Simulation summary

With rev-vdW-DF2, we obtain for WMoSeTe3 (space group P3m1) (under biaxial strain of -0.5% in the (0001) plane) a calculated band-gap energy of 0.64 eV.
With HSE, we obtain for CsAlSiO4 (space group Pna21) a calculated band-gap energy of 6.45 eV.
With r2SCAN+rVV10, we obtain for a 2D form of boron antimonide a CBM depth below vacuum of 4.22 eV.
With DFT-LDA, we obtain for FePdNi (space group Imm2) (under uniaxial strain of -3% in the [010] direction) a net magnetization of 1.24 Bohr magnetons per atom.